{"compound": "Mg3Al2O6", "space_group": "R3m, #160", "method": "PET-MAD-S 1.6 (machine-learned potential)", "VRH shear modulus G [GPa]": 59.11, "Young's modulus (Voigt–Reuss–Hill average) [GPa]": 158.1, "c11 [GPa]": 246.5, "c12 [GPa]": 152.2, "c13 [GPa]": 91.70, "c33 [GPa]": 295.7}
{"compound": "KNaTl2I4", "space_group": "P2/m, #10", "system": "+3% uniaxial strain along [100]", "method": "HLE16", "calculated VBM–CBM gap [eV]": 4.4}
{"compound": "MoTiSe2Te2", "space_group": "P2/m, #10", "method": "rVV10", "density of electronic states g(E) within roughly 0.2 eV on either side of the Fermi level [states/eV per atom]": 0.775, "VRH shear modulus G [GPa]": 20.32, "Young's modulus (Voigt–Reuss–Hill average) [GPa]": 51.75, "Hill-averaged Poisson ratio": 0.274}
{"compound": "YLuVAsO8", "space_group": "I-4m2, #119", "method": "r2SCAN", "electron effective mass [m0]": 2.16}
{"compound": "BaSnTeO6", "space_group": "P-6c2, #188", "method": "SevenNet-l3i5 (machine-learned potential)", "c44 [GPa]": 24.65, "Hill-averaged Poisson ratio": 0.313, "polycrystalline longitudinal elastic wave velocity v_l [km s⁻¹]": 4.856, "transverse acoustic velocity v_T in polycrystalline form [km s⁻¹]": 2.534, "Debye temperature from elastic constants [K]": 331.3}
{"compound": "BaPd2Al3", "space_group": "P6/mmm, #191", "method": "PBEsol", "min. optical phonon freq. at Γ (imag. as negative) [cm⁻¹]": 90.46}
{"compound": "CuAl4", "space_group": "R-3m, #166", "method": "PBEsol", "remark": "without LO-TO splitting", "highest Γ-point phonon frequency [cm⁻¹]": 308}
{"compound": "YAlCO", "space_group": "R-3m, #166", "method": "PBEsol", "remark": "doubtful", "total (electronic + ionic) dielectric constant": 22}